DFT results

Sb2Ge2O7 [C2/m, #12], 12 GPa; GGA-PBEsol; theoretical band gap 1.24 eV
Zn2BeHg2MgS6 [Cm, #8]; GW (G0W0@r2SCAN); theoretical band gap 2.40 eV